DFT results

compound  case  theory  remark  result
CH3-terminated amorphous SiO2 (4.1 Si-CH3 nm⁻²)  C atom (in a molecule with no bond to the surface; bonded to O and Co; one of 6 alike) of intact adsorbed dicobalt hexacarbonyl tert-butylacetylene, at a coverage of 0.69/nm²  r2SCAN on r2SCAN+rVV10 geometries  one small patch, and a learned potential made the glass  Bader charge on C in the ground state 0.99 e; difference between the highest and lowest initial-state C 1s shifts of like atoms 0.25 eV
Ru(0001) with one fcc-bound H atom per top-layer Ru atom  C atom (in C4H9O; bonded to 2 H, O and C) of reacted butanal (turned into C4H9O (with H from the slab, on Ru)), at a coverage of 0.99/nm²  r2SCAN on r2SCAN+rVV10 geometries  other products may be lower  Bader charge on C in the ground state 0.47 e; Bader charge on core-ionised C, counting the hole's positive charge -0.61 e; adsorbate's uptake of Bader electrons in response to core ionisation (overstates the charge transfer) 0.44